Simulation summary

Q: What does PBEsol give for P substituting for O (next to 1 Ca, 1 O and 2 Zr) in CaZr2TeO8 (space group Cmmm) (12.5% P)?
A: The cell spin magnetic moment is 1 μ_B and the largest local spin magnetic moment μ_spin is 0.552 μ_B.

Q: What does r²SCAN give for tetragonal K2MgGeSe4 (space group I-42m, tetragonal) (remark: doubtful)?
A: The m_h* (harmonic average over directions) is 1.262 m_0.

Q: What does r2SCAN+D3(BJ)-ATM give for Hf6TiC4N3 (space group R3m)?
A: The electronic DOS in a window of about ±0.4 eV centered on the Fermi energy is 0.213 states/eV per atom.

Task: estimate the MS0 result for a (110) slab of tetragonal SnS2 (space group I-42d, tetragonal) (d_slab = 6.1 Å).
Answer: CBM depth below vacuum 5.28 eV
In the lab, SnS2 (P-3m1) shows an electron affinity of 4.16 eV (single crystal, 300 K, slight surface contamination, possible band bending, XPS and IPES).

Q: What does PBEsol give for H2MnAsO5 (space group C2/c) (remark: not the ground state)?
A: The largest local spin magnetic moment μ_spin is 3.305 μ_B.

Q: What does LDA give for orthorhombic BeZn3Te2S2 (space group Cmm2, orthorhombic)?
A: The S-wave velocity of the polycrystalline material is 2.588 km s⁻¹ and the θ_D from the mean sound velocity is 311.3 K.

Q: What does PBEsol give for a (110) slab of tetragonal Sc4PdIn3 (space group P4/mmm, tetragonal) (d_slab = 11.6 Å)?
A: The work function is 3.83 eV.

Q: What does HSE06 give for a neutral vacant oxygen site (Va_{O}) (next to 3 Mg and 1 Sn) in monoclinic Mg4SnSiO8 (space group C2/m, monoclinic) (28-site supercell)?
A: The average outward relaxation of the first-neighbor shell around the defect is -0.002 angstrom and the largest host-atom relaxation distance is 0.292 angstrom.